Relaxed structures from a DFT study of Ca on Al's site in Al8SbAs7 (F-43m)

They can include metastable forms and reference structures, such as a clean host or a free molecule. Learned potentials proposed many of the starting structures, and made any amorphous part.

A periodic cell (Al31As28CaSb4, charge -1), relaxed in r2SCAN with forces of up to 0.22 eV/Å left:
64
Lattice="0 11.485 0 -11.485 0 0 0 0 11.485" pbc="T T T"
Sb -11.379 0.108 0.074
Al -4.335 1.408 1.41
Al -7.195 4.291 1.395
Al -1.517 4.337 1.43
Al -10.078 7.15 1.409
Al -7.149 9.97 1.43
Al -1.438 10.048 1.444
Al -4.208 7.277 1.486
Ca -9.679 1.808 1.831
As -5.788 2.841 2.838
As -8.645 5.699 2.839
As -2.924 5.757 2.869
As -5.729 8.562 2.868
As -0.011 8.595 2.854
As -2.89 11.475 2.854
As -0.289 3.051 3.049
As -8.437 11.197 3.048
Al -1.512 7.227 4.234
Al -4.26 9.975 4.234
Al -7.195 1.395 4.286
Al -1.516 1.432 4.342
Al -10.09 4.291 4.286
Al -4.349 4.283 4.288
Al -7.202 7.137 4.288
Al -10.054 9.97 4.342
As -8.649 2.837 5.692
As -5.768 5.718 5.722
As -2.885 8.601 5.739
As -0.025 11.462 5.714
As -2.928 2.866 5.759
Sb -0.021 5.806 5.8
As -8.62 8.558 5.759
Sb -5.68 11.465 5.801
Al -7.204 4.282 7.138
Al -10.078 1.408 7.153
Al -1.515 4.24 7.218
Al -4.332 7.155 7.155
Al -7.246 9.97 7.218
Al -1.443 10.043 7.17
Al -4.216 1.488 7.28
Al -9.998 7.27 7.28
As -5.738 2.865 8.568
As -0.017 2.861 8.586
As -8.62 5.747 8.567
As -2.884 5.745 8.6
As -5.741 8.601 8.601
As -0.017 8.641 8.638
As -8.625 11.469 8.586
As -2.846 11.468 8.637
Al -7.156 1.428 9.982
Al -1.455 1.458 10.03
Al -4.269 4.239 9.969
Al -10.058 4.33 9.982
Al -7.248 7.217 9.969
Al -1.444 7.172 10.046
Al -10.027 10.032 10.031
Al -4.314 10.042 10.046
As -8.439 3.048 11.211
As -2.901 2.857 11.465
As -0.028 5.713 11.463
Sb -5.681 5.805 11.463
As -8.628 8.586 11.466
As -2.84 8.646 11.47
As -5.772 11.459 11.463

A periodic cell (Al31As28CaSb4, charge +1), relaxed in r2SCAN with forces of up to 0.16 eV/Å left:
64
Lattice="0 11.485 0 -11.485 0 0 0 0 11.485" pbc="T T T"
As -5.735 0.024 0.006
As -2.741 2.84 0.05
Sb -5.731 5.658 0.013
As -11.462 5.761 0.006
As -8.498 8.559 0.012
Al -4.293 1.442 1.426
Al -7.304 4.166 1.439
Al -10.03 7.185 1.42
Ca -10.824 1.456 1.456
Al -1.468 4.46 1.497
Al -4.354 7.246 1.504
Al -1.518 9.891 1.483
Al -7.185 10.11 1.464
As -8.719 -0.001 2.796
As -2.761 0.06 2.832
As -5.746 2.865 2.845
As -8.549 5.788 2.842
As -2.961 5.817 2.894
As -11.453 8.611 2.865
As -5.741 8.688 2.884
As -0.227 3.301 3.289
Al -7.292 1.454 4.152
Al -1.5 7.265 4.229
Al -4.17 10.024 4.218
Al -4.357 4.32 4.308
Al -9.82 4.363 4.341
Al -7.133 7.208 4.307
Al -10.012 10.067 4.301
Al -1.478 1.505 4.441
Sb -5.732 0.019 5.643
As -11.467 0.024 5.738
As -8.595 8.622 5.728
As -2.853 8.63 5.743
As -8.54 2.869 5.761
As -2.963 2.903 5.799
As -5.739 5.766 5.751
Sb -0.028 5.795 5.78
Al -1.442 10.098 7.14
Al -10.029 1.444 7.151
Al -4.354 1.514 7.238
Al -1.504 4.239 7.249
Al -7.128 4.322 7.2
Al -4.288 7.177 7.169
Al -9.918 7.263 7.247
Al -7.155 9.985 7.17
As -8.504 0.037 8.53
As -2.947 -0.001 8.556
As -11.446 2.882 8.588
As -8.595 5.744 8.607
As -2.854 5.751 8.619
As -5.712 8.61 8.598
As -0.045 8.624 8.607
As -5.742 2.893 8.673
Al -1.497 1.488 9.877
Al -9.682 9.886 9.861
Al -4.172 4.223 10.021
Al -7.151 7.177 9.976
Al -7.194 1.478 10.098
Al -10.01 4.313 10.056
Al -1.445 7.153 10.082
Al -4.337 10.062 10.055
Sb -0.206 10.963 10.966
As -8.726 2.806 11.476
As -2.947 8.565 11.471

A periodic cell (Al31As28CaSb4, atomic moments summing to 0.5 μB), relaxed in r2SCAN with forces of up to 0.21 eV/Å left:
64
Lattice="0 11.485 0 -11.485 0 0 0 0 11.485" pbc="T T T"
Sb -11.348 0.139 0.158
Al -4.325 1.411 1.389
Al -7.229 4.257 1.383
Al -1.532 4.373 1.351
Al -10.075 7.162 1.388
Al -7.112 9.954 1.351
Al -1.45 10.035 1.429
Al -4.225 7.262 1.462
Ca -9.733 1.753 2.106
As -5.762 2.851 2.817
As -8.636 5.724 2.817
As -0.004 8.597 2.835
As -2.889 11.482 2.835
As -2.921 5.761 2.86
As -5.725 8.566 2.861
As -0.371 3.18 3.108
As -8.305 11.115 3.108
Al -1.507 7.237 4.214
Al -4.25 9.979 4.214
Al -7.129 1.431 4.288
Al -1.542 1.427 4.341
Al -4.347 4.291 4.278
Al -10.056 4.357 4.288
Al -7.195 7.139 4.278
Al -10.059 9.945 4.342
As -8.648 2.838 5.661
As -5.761 5.725 5.708
As -2.879 8.607 5.724
As -0.013 11.474 5.683
As -2.949 2.864 5.765
Sb -0.052 5.814 5.819
As -8.622 8.537 5.765
Sb -5.672 11.435 5.82
Al -10.076 1.41 7.139
Al -7.196 4.29 7.119
Al -4.327 7.16 7.14
Al -1.437 10.05 7.146
Al -1.529 4.222 7.23
Al -7.264 9.957 7.229
Al -4.23 1.489 7.309
Al -9.998 7.256 7.309
As -5.771 2.873 8.578
As -0.004 2.856 8.579
As -8.613 5.716 8.578
As -2.889 5.749 8.59
As -5.738 8.597 8.591
As -0.019 8.667 8.637
As -8.631 11.482 8.58
As -2.819 11.468 8.637
Al -7.187 1.443 10.006
Al -1.419 1.453 10.035
Al -4.275 4.244 9.951
Al -10.043 4.299 10.006
Al -7.241 7.211 9.952
Al -1.447 7.183 10.024
Al -4.303 10.039 10.024
Al -10.034 10.067 10.035
As -8.566 2.921 11.343
As -2.895 2.856 11.437
As -0.016 5.735 11.431
As -8.63 8.592 11.437
As -5.751 11.47 11.43
Sb -5.709 5.776 11.458
As -2.852 8.634 11.457

A periodic cell (Al31As28CaSb4, charge -1), relaxed in r2SCAN:
64
Lattice="0 11.485 0 -11.485 0 0 0 0 11.485" pbc="T T T"
As -5.746 0.037 0.024
Sb 0 0.004 0
As -2.862 2.837 0.035
As -11.447 5.737 0.023
As -8.647 8.621 0.035
Al -4.309 1.43 1.432
Al -1.428 4.311 1.427
Al -10.055 7.175 1.432
Al -7.173 10.055 1.427
Al -9.987 1.496 1.487
Al -7.231 4.252 1.484
Al -4.247 7.237 1.483
Al -1.49 9.993 1.491
As -2.865 0.034 2.839
As -5.737 2.846 2.836
As -8.638 5.747 2.835
As -11.451 8.618 2.84
As -0.001 2.872 2.864
As -2.864 5.74 2.864
As -5.743 8.62 2.864
As -8.611 11.482 2.865
Al -7.235 1.495 4.242
Al -9.989 4.249 4.242
Al -1.457 7.264 4.213
Al -4.219 10.027 4.212
Al -1.429 1.431 4.304
Al -4.334 4.279 4.268
Al -7.205 7.15 4.268
Al -10.053 10.054 4.305
As -5.904 5.581 5.564
As -2.716 8.768 5.588
As -11.456 0.028 5.732
Sb -5.744 0 5.733
As -8.641 2.844 5.737
As -2.864 2.875 5.728
Sb 0 5.738 5.734
As -8.607 8.621 5.729
Al -7.205 4.279 7.136
Al -1.399 10.084 7.135
Al -10.053 1.432 7.166
Al -4.245 1.492 7.227
Al -9.991 7.238 7.226
Ca -4.331 7.156 7.201
Al -1.446 4.206 7.256
Al -7.276 10.039 7.256
As -8.644 0.043 8.614
As -11.441 2.841 8.614
As -5.739 2.879 8.606
As -8.606 5.744 8.607
As -0.001 8.62 8.61
As -2.864 11.481 8.61
As -2.69 5.58 8.776
As -5.906 8.794 8.778
Al -7.169 1.44 10.044
Al -1.489 1.494 9.989
Al -4.213 4.209 10.028
Al -10.043 4.313 10.045
Al -7.275 7.269 10.029
Al -9.992 9.997 9.991
Al -1.387 7.146 10.086
Al -4.338 10.096 10.086
As -8.607 2.875 11.473
Sb -5.74 5.742 11.47
As -2.864 8.62 11.469

A periodic cell (Al63As56CaSb8, charge -1), relaxed in r2SCAN:
128
Lattice="-11.485 0 11.485 0 11.485 11.485 -11.485 11.485 0" pbc="T T T"
As -2.87 2.84 0.04
As -8.643 8.616 0.04
Sb -11.484 11.484 0.001
As -2.869 0.036 2.844
As -11.447 8.612 2.843
As -5.74 2.873 2.874
As -0.003 2.873 2.874
As -8.61 5.744 2.872
As -2.869 5.735 2.867
As -5.746 8.613 2.868
As -8.612 11.483 2.874
Al -4.308 4.31 4.31
Al -7.175 7.176 4.31
Al -10.053 10.058 4.306
Al -12.91 12.915 4.308
As -14.198 8.769 5.592
As -8.61 2.873 5.744
As -2.869 2.867 5.735
As -5.741 5.742 5.742
As -8.617 8.615 5.736
As -2.869 8.615 5.746
As -11.456 11.511 5.743
As -8.639 14.328 5.751
Al -12.886 10.082 7.143
Al -7.174 4.31 7.175
Al -9.998 7.234 7.234
Al -4.308 7.174 7.173
Al -7.236 9.991 7.234
Al -10.053 12.916 7.176
Al -15.734 12.969 7.233
Al -12.977 15.731 7.233
As -8.642 0.039 8.617
As -11.445 2.84 8.612
As -5.746 2.868 8.612
As -8.617 5.736 8.614
As -2.869 5.747 8.614
As -11.494 8.611 8.611
As -5.736 8.614 8.614
As 0 8.614 8.614
As -14.356 11.473 8.611
As -8.611 11.487 8.615
As -2.868 11.486 8.616
As -11.481 14.357 8.617
As -5.745 14.362 8.616
As -8.606 17.222 8.616
As -14.194 5.587 8.774
As -17.389 8.781 8.782
Al -7.236 7.234 9.991
Al -9.992 9.984 9.984
Al -7.168 12.918 10.049
Al -12.983 12.974 9.985
Al -15.733 15.731 9.991
Al -10.05 15.8 10.049
Al -10.053 4.306 10.058
Al -12.884 7.143 10.083
Al -15.824 10.086 10.085
Al -4.305 10.055 10.055
Al -18.661 12.92 10.058
Al -12.914 18.662 10.055
As -8.612 2.873 11.483
As -11.454 5.743 11.513
As -14.356 8.611 11.472
As -8.611 8.615 11.487
As -17.229 11.512 11.512
Sb -11.483 11.484 11.483
As -5.743 11.482 11.483
As -14.352 14.356 11.488
As -8.611 14.356 11.479
Sb -17.225 17.228 11.49
As -11.485 17.226 11.484
As -14.353 20.1 11.486
Al -12.91 4.307 12.916
Al -10.051 7.177 12.918
Al -7.168 10.048 12.919
Al -18.662 10.059 12.919
Al -15.794 12.916 12.915
Al -4.314 12.915 12.92
Al -12.919 15.799 12.918
Al -10.052 18.656 12.918
Al -15.733 7.234 12.969
Al -12.983 9.986 12.973
Al -21.475 12.981 12.981
Al -9.989 12.979 12.979
Al -18.722 15.73 12.984
Al -7.229 15.739 12.974
Al -15.73 18.722 12.99
Al -12.974 21.478 12.986
As -8.638 5.75 14.329
As -17.216 14.33 14.33
As -11.48 8.617 14.357
As -5.745 8.616 14.363
As -14.352 11.489 14.355
As -8.611 11.479 14.357
As -11.489 14.357 14.357
As -14.352 17.221 14.363
Al -12.976 7.234 15.731
Al -15.733 9.992 15.729
Al -18.722 12.984 15.73
Al -7.229 12.974 15.739
Al -21.469 15.73 15.731
Al -9.993 15.739 15.739
Al -12.945 18.75 15.699
Al -15.701 21.508 15.699
Al -10.049 10.049 15.8
Al -12.919 12.918 15.8
Al -15.823 15.768 15.769
Al -18.685 18.63 15.767
As -17.384 17.07 17.071
As -8.605 8.616 17.222
Sb -17.224 11.491 17.226
As -11.485 11.483 17.226
As -14.352 14.362 17.222
Sb -22.962 17.228 17.227
Sb -11.5 17.227 17.228
Sb -17.226 22.953 17.227
Al -18.686 15.766 18.63
Al -12.914 10.055 18.662
Al -10.049 12.916 18.655
Al -15.73 12.989 18.722
Al -21.463 18.723 18.722
Ca -15.798 18.66 18.673
Al -12.943 15.697 18.751
Al -18.759 21.513 18.752
Al -12.973 12.985 21.48
Al -15.701 15.696 21.511
Al -18.76 18.752 21.513
Al -21.47 21.478 21.479
Sb -17.225 17.228 22.953

A periodic cell (Al31As28CaSb4, charge -1), relaxed in HSE06:
64
Lattice="0 11.485 0 -11.485 0 0 0 0 11.485" pbc="T T T"
As -5.747 0.035 0.024
As -2.862 2.839 0.036
As -11.449 5.737 0.023
As -8.646 8.622 0.036
Al -4.309 1.43 1.432
Al -1.431 4.313 1.43
Al -10.055 7.175 1.432
Al -7.171 10.053 1.43
Al -9.989 1.495 1.487
Al -7.227 4.257 1.479
Al -4.247 7.237 1.485
Al -1.494 9.99 1.488
As -2.863 0.034 2.84
As -5.739 2.846 2.836
As -8.638 5.745 2.836
As -11.45 8.621 2.84
As -0.002 2.873 2.867
As -2.866 5.741 2.869
As -5.742 8.617 2.869
As -8.61 11.481 2.867
Al -7.231 1.491 4.247
Al -9.993 4.253 4.247
Al -1.458 7.266 4.212
Al -4.218 10.026 4.212
Al -1.432 1.435 4.308
Al -4.337 4.279 4.269
Al -7.205 7.147 4.269
Al -10.049 10.051 4.308
As -5.898 5.586 5.57
As -2.717 8.767 5.591
As -11.457 0.027 5.73
As -8.641 2.843 5.737
As -2.867 2.881 5.732
Sb -0.009 5.743 5.737
As -8.602 8.617 5.732
Sb -5.74 11.475 5.737
Al -7.205 4.279 7.134
Al -1.399 10.085 7.136
Al -10.054 1.43 7.166
Al -4.247 1.492 7.227
Al -9.991 7.236 7.227
Ca -4.325 7.16 7.194
Al -1.448 4.209 7.258
Al -7.275 10.037 7.258
As -8.643 0.043 8.615
As -11.441 2.841 8.615
As -5.739 2.883 8.604
As -8.601 5.745 8.604
As -0.005 8.616 8.607
As -2.868 11.478 8.607
As -2.698 5.587 8.77
As -5.897 8.786 8.771
Al -7.168 1.442 10.044
Al -1.492 1.492 9.986
Al -4.213 4.211 10.026
Al -10.041 4.316 10.044
Al -7.273 7.271 10.027
Al -9.992 9.992 9.986
Al -1.39 7.145 10.084
Al -4.339 10.094 10.084
Sb -11.484 0 11.48
As -8.607 2.876 11.473
Sb -5.735 5.749 11.461
As -2.868 8.616 11.465

A periodic cell (Al31As28CaSb4, net moment 1 μB), relaxed in HSE06 with forces of up to 0.11 eV/Å left:
64
Lattice="0 11.485 0 -11.485 0 0 0 0 11.485" pbc="T T T"
As -5.752 0.048 0.032
As -2.842 2.826 0.047
As -11.436 5.732 0.032
As -8.658 8.642 0.047
Al -4.31 1.431 1.448
Al -1.423 4.317 1.434
Al -10.053 7.173 1.448
Al -7.166 10.061 1.434
Al -9.979 1.503 1.484
Al -7.234 4.249 1.477
Al -4.237 7.247 1.489
Al -1.496 9.987 1.487
As -2.862 0.024 2.843
As -5.739 2.861 2.84
As -8.623 5.744 2.839
As -11.46 8.621 2.844
As -0.003 2.868 2.863
As -2.866 5.738 2.864
As -5.746 8.617 2.864
As -8.614 11.481 2.864
Al -7.238 1.5 4.227
Al -9.984 4.245 4.227
Al -1.482 7.273 4.212
Al -4.21 10.001 4.211
Al -1.429 1.426 4.297
Al -4.337 4.294 4.271
Al -7.191 7.145 4.271
Al -10.057 10.054 4.297
As -5.863 5.621 5.603
As -2.769 8.714 5.64
As -11.46 0.024 5.724
Sb -5.732 0.001 5.713
As -8.636 2.848 5.73
As -2.872 2.869 5.71
Sb -11.484 5.749 5.713
As -8.614 8.611 5.71
Al -10.052 1.432 7.146
Al -7.2 4.284 7.118
Al -1.409 10.074 7.112
Al -4.244 1.497 7.22
Al -1.435 4.186 7.2
Al -9.988 7.239 7.219
Al -7.298 10.051 7.198
Ca -4.341 7.151 7.36
As -8.641 0.049 8.621
As -11.434 2.843 8.62
As -5.745 2.877 8.592
As -8.608 5.739 8.592
As -0.01 8.617 8.591
As -2.866 11.473 8.59
As -2.614 5.507 8.831
As -5.983 8.877 8.838
Al -7.163 1.449 10.045
Al -1.499 1.492 9.955
Al -4.225 4.177 10.02
Al -10.035 4.32 10.045
Al -7.307 7.256 10.022
Al -9.992 9.985 9.956
Al -1.359 7.164 10.1
Al -4.317 10.126 10.101
Sb -11.482 0.004 11.478
As -8.607 2.877 11.466
Sb -5.731 5.751 11.465
As -2.866 8.617 11.456

A periodic cell (Al31As28CaSb4, charge -1), relaxed in DD-RSH-CAM:
64
Lattice="0 11.485 0 -11.485 0 0 0 0 11.485" pbc="T T T"
As -5.746 0.035 0.024
As -2.862 2.839 0.036
As -11.449 5.738 0.023
As -8.646 8.621 0.036
Al -4.309 1.429 1.432
Al -1.431 4.313 1.43
Al -10.055 7.175 1.432
Al -7.171 10.053 1.43
Al -9.988 1.495 1.488
Al -7.227 4.257 1.48
Al -4.247 7.237 1.485
Al -1.494 9.989 1.488
As -2.863 0.034 2.84
As -5.738 2.846 2.836
As -8.638 5.746 2.835
As -11.45 8.621 2.841
As -0.003 2.873 2.867
As -2.866 5.741 2.869
As -5.743 8.617 2.869
As -8.61 11.481 2.867
Al -7.231 1.491 4.247
Al -9.992 4.253 4.247
Al -1.458 7.265 4.211
Al -4.218 10.026 4.211
Al -1.432 1.435 4.308
Al -4.336 4.279 4.268
Al -7.205 7.148 4.268
Al -10.049 10.051 4.308
As -5.899 5.585 5.569
As -2.716 8.768 5.591
As -11.457 0.027 5.73
As -8.641 2.843 5.738
As -2.867 2.881 5.731
Sb -0.009 5.743 5.737
As -8.602 8.616 5.731
Sb -5.74 11.475 5.737
Al -7.205 4.279 7.135
Al -1.399 10.085 7.137
Al -10.054 1.43 7.166
Al -4.247 1.493 7.227
Al -9.991 7.237 7.227
Ca -4.326 7.16 7.194
Al -1.448 4.208 7.258
Al -7.276 10.037 7.258
As -8.643 0.044 8.615
As -11.44 2.841 8.615
As -5.739 2.883 8.604
As -8.601 5.745 8.604
As -0.006 8.616 8.607
As -2.868 11.478 8.607
As -2.697 5.587 8.771
As -5.898 8.787 8.771
Al -7.168 1.442 10.044
Al -1.493 1.493 9.986
Al -4.213 4.21 10.026
Al -10.042 4.316 10.044
Al -7.274 7.271 10.027
Al -9.991 9.991 9.986
Al -1.389 7.146 10.085
Al -4.338 10.095 10.085
Sb 0.001 0 11.48
As -8.607 2.877 11.473
Sb -5.734 5.749 11.461
As -2.868 8.616 11.464

A periodic cell (Al31As28CaSb4, net moment 1 μB), relaxed in DD-RSH-CAM with forces of up to 0.12 eV/Å left:
64
Lattice="0 11.485 0 -11.485 0 0 0 0 11.485" pbc="T T T"
As -5.752 0.048 0.032
As -2.842 2.826 0.048
As -11.436 5.732 0.032
As -8.658 8.641 0.048
Al -4.31 1.431 1.448
Al -1.423 4.317 1.433
Al -10.054 7.173 1.449
Al -7.167 10.061 1.434
Al -9.979 1.504 1.484
Al -7.234 4.249 1.477
Al -4.237 7.247 1.489
Al -1.497 9.987 1.487
As -2.862 0.024 2.843
As -5.738 2.861 2.84
As -8.623 5.745 2.839
As -11.46 8.621 2.844
As -0.003 2.869 2.863
As -2.866 5.738 2.863
As -5.746 8.617 2.864
As -8.614 11.48 2.864
Al -7.238 1.5 4.227
Al -9.983 4.245 4.227
Al -1.482 7.272 4.211
Al -4.21 10.001 4.21
Al -1.429 1.426 4.297
Al -4.336 4.293 4.271
Al -7.191 7.146 4.27
Al -10.057 10.055 4.297
As -5.863 5.62 5.601
As -2.769 8.714 5.64
As -11.46 0.024 5.724
Sb -5.731 0.001 5.713
As -8.636 2.848 5.731
As -2.873 2.869 5.709
Sb 0.001 5.75 5.713
As -8.614 8.611 5.709
Al -10.052 1.432 7.146
Al -7.2 4.283 7.119
Al -1.409 10.074 7.113
Al -4.244 1.497 7.22
Al -1.435 4.185 7.199
Al -9.987 7.239 7.219
Al -7.299 10.051 7.197
Ca -4.341 7.151 7.364
As -8.641 0.05 8.621
As -11.434 2.844 8.62
As -5.746 2.877 8.592
As -8.608 5.738 8.591
As -0.01 8.617 8.59
As -2.866 11.473 8.59
As -2.611 5.505 8.834
As -5.985 8.88 8.84
Al -7.163 1.449 10.045
Al -1.5 1.493 9.954
Al -4.226 4.176 10.02
Al -10.035 4.32 10.045
Al -7.307 7.255 10.022
Al -9.992 9.984 9.955
Al -1.358 7.165 10.101
Al -4.316 10.126 10.102
Sb -11.482 0.004 11.477
As -8.606 2.877 11.466
Sb -5.731 5.751 11.465
As -2.866 8.617 11.456
